MgSr$_{2}$H$_{6}$ (space group P$\bar{3}$m1) by DFT-r2SCAN → density 3.15 g/cm3, E$_{hull}$ (compound itself excluded from the hull) 5 meV/atom, crystal binding energy relative to isolated atoms 2.69 eV per atom
Pd$_{3}$Ir$_{5}$Na$_{4}$B$_{8}$ (space group P2) by DFT-r2SCAN → density 8.43 g/cm3, E$_{hull}$ (compound itself excluded from the hull) 11 meV/atom, crystal binding energy relative to isolated atoms 5.43 eV per atom, D(E$_{F}$) 0.16 per eV per atom
ZrCl$_{3}$ (space group P$\bar{1}$) by r2SCAN+D4 → density 3.30 g/cm3, E$_{hull}$ (compound itself excluded from the hull) 40 meV/atom [observed: ZrCl3 (phase not stated): density 3 g/cm³ (291 K)]
Ni$_{4}$TiSi (space group Pmn2$_{1}$) by DFT-r2SCAN → density 7.65 g/cm3, E$_{hull}$ (compound itself excluded from the hull) 86 meV/atom, crystal binding energy relative to isolated atoms 5.14 eV per atom, D(E$_{F}$) 0.48 per eV per atom
HfTaMo2 (space group Fm-3m) by DFT-PBE → density 13.06 g/cm3, E$_{hull}$ (compound itself excluded from the hull) 57 meV/atom, crystal binding energy relative to isolated atoms 6.86 eV per atom, D(E$_{F}$) 1.21 per eV per atom
Ba(OH)2 (space group P212121) by DFT-PBE → density 4.33 g/cm3, E$_{hull}$ (compound itself excluded from the hull) 20 meV/atom, crystal binding energy relative to isolated atoms 4.31 eV per atom [observed: Ba(OH)2 (phase not stated): density 4.5 g/cm³ (powder, relative density)]
PbMgF6 (space group R-3) by r2SCAN+U → density 5.21 g/cm3, E$_{hull}$ (compound itself excluded from the hull) -46 meV/atom
Ta$_{2}$NiTe$_{2}$ (space group P2/m) by DFT-PBE → density 7.87 g/cm3, E$_{hull}$ (compound itself excluded from the hull) 105 meV/atom, crystal binding energy relative to isolated atoms 5.43 eV per atom, D(E$_{F}$) 0.89 per eV per atom
AlTm$_{2}$O$_{4}$Br (space group Cmcm) by DFT-PBE → density 7.32 g/cm3
Au$_{2}$Ac (space group P6/mmm) by DFT-r2SCAN → density 13.06 g/cm3, E$_{hull}$ (compound itself excluded from the hull) -64 meV/atom, crystal binding energy relative to isolated atoms 4.38 eV per atom, D(E$_{F}$) 0.57 per eV per atom
Sr$_{3}$PF$_{3}$ (space group Pm$\bar{3}$m) by r2SCAN+rVV10 → density 3.31 g/cm3, E$_{hull}$ (compound itself excluded from the hull) 384 meV/atom, crystal binding energy relative to isolated atoms 4.55 eV per atom
cubic CsAuBr3 (space group Pm-3m) by DFT-r2SCAN → density 5.98 g/cm3, E$_{hull}$ (compound itself excluded from the hull) 50 meV/atom, crystal binding energy relative to isolated atoms 2.61 eV per atom, D(E$_{F}$) 0.19 per eV per atom
PdYSi (space group Pmmn) by DFT-r2SCAN → density 6.60 g/cm3, E$_{hull}$ (compound itself excluded from the hull) -42 meV/atom, crystal binding energy relative to isolated atoms 5.35 eV per atom, D(E$_{F}$) 0.29 per eV per atom
Ag2TeSe (space group Pca21) by DFT-PBE → density 6.80 g/cm3, E$_{hull}$ (compound itself excluded from the hull) 24 meV/atom, crystal binding energy relative to isolated atoms 2.57 eV per atom
ferruccite (NaBF4) (space group Cmcm) by DFT-r2SCAN → density 2.42 g/cm3, crystal binding energy relative to isolated atoms 4.97 eV per atom [observed: density 2.4 g/cm³ (ferruccite)]
Fe$_{2}$Ba$_{3}$O$_{6}$ (space group Cm) by DFT-r2SCAN → density 4.77 g/cm3, E$_{hull}$ (compound itself excluded from the hull) 65 meV/atom, crystal binding energy relative to isolated atoms 5.32 eV per atom
CoLa$_{2}$Ge$_{6}$ (space group Pm) by DFT-r2SCAN → density 6.68 g/cm3, E$_{hull}$ (compound itself excluded from the hull) 96 meV/atom, crystal binding energy relative to isolated atoms 4.46 eV per atom, D(E$_{F}$) 0.41 per eV per atom
Ti$_{3}$S$_{2}$Br$_{6}$ (space group P$\bar{3}$m1), spin-unpolarized by r2SCAN+rVV10 → density 4.29 g/cm3, crystal binding energy relative to isolated atoms 4.13 eV per atom, D(E$_{F}$) 0.577 per eV per atom
U3Ir4Ge4 (space group Immm) by DFT-PBEsol → density 14.93 g/cm3, D(E$_{F}$) 1.47 per eV per atom
tetragonal Bi2Mn2LiRb (space group P4/nmm, no. 129) by r2SCAN+rVV10 → density 6.08 g/cm3, E$_{hull}$ (compound itself excluded from the hull) 28 meV/atom, crystal binding energy relative to isolated atoms 2.74 eV per atom
ZnCdSe$_{2}$ (space group I$\bar{4}$2d) by r2SCAN+rVV10 → density 5.53 g/cm3, E$_{hull}$ (compound itself excluded from the hull) 4 meV/atom, crystal binding energy relative to isolated atoms 2.88 eV per atom
V$_{2}$NiO$_{6}$ (space group P2$_{1}$/c) by DFT-r2SCAN → density 4.83 g/cm3, E$_{hull}$ (compound itself excluded from the hull) 23 meV/atom, crystal binding energy relative to isolated atoms 5.66 eV per atom
Zn$_{8}$Cu$_{9}$La$_{2}$ (space group R$\bar{3}$m) by DFT-r2SCAN → density 8.01 g/cm3, E$_{hull}$ (compound itself excluded from the hull) 25 meV/atom, crystal binding energy relative to isolated atoms 3.08 eV per atom, D(E$_{F}$) 0.47 per eV per atom
Mo$_{2}$YKO$_{8}$ (space group P422) by DFT-r2SCAN → density 4.59 g/cm3, E$_{hull}$ (compound itself excluded from the hull) 74 meV/atom, crystal binding energy relative to isolated atoms 5.81 eV per atom [observed: Mo2YKO8 (orthorhombic, Pbcn): density 4.1 g/cm³ (directly measured)]
HgThSe2 (space group R-3m) by r2SCAN+rVV10 → density 7.09 g/cm3, E$_{hull}$ (compound itself excluded from the hull) 191 meV/atom, crystal binding energy relative to isolated atoms 4.46 eV per atom
CoK$_{2}$Cl$_{4}$ (space group P2$_{1}$/m) by r2SCAN+U → density 2.29 g/cm3, E$_{hull}$ (compound itself excluded from the hull) -7 meV/atom
MnSeO$_{3}$ (space group Cc) by r2SCAN+U → density 4.60 g/cm3
FeCaO$_{2}$ (space group P$\bar{4}$m2) by r2SCAN+U+rVV10 → density 4.30 g/cm3
CdCuNaS$_{2}$ (space group P3m1) by DFT-r2SCAN → density 4.36 g/cm3, E$_{hull}$ (compound itself excluded from the hull) 10 meV/atom, crystal binding energy relative to isolated atoms 3.19 eV per atom
CaSnO3 (space group Pnma) by DFT-r2SCAN → density 5.55 g/cm3, E$_{hull}$ (compound itself excluded from the hull) -24 meV/atom, crystal binding energy relative to isolated atoms 5.27 eV per atom [observed: density 5.572 g/cm³ (perovskite type, X-ray cell volume)]
TiZnBi$_{2}$O$_{6}$ (space group P1) by r2SCAN+rVV10 → density 7.77 g/cm3, crystal binding energy relative to isolated atoms 4.87 eV per atom
Rb4Te (space group Pm-3m) by DFT-PBE → density 2.08 g/cm3, E$_{hull}$ (compound itself excluded from the hull) 94 meV/atom, crystal binding energy relative to isolated atoms 1.61 eV per atom, D(E$_{F}$) 0.29 per eV per atom